Simulation summary

PBEsol predicts that orthorhombic NdNi4Cu (space group Cmmm) has a maximum distance from Nd to its first-shell neighbors of 3.138 Å.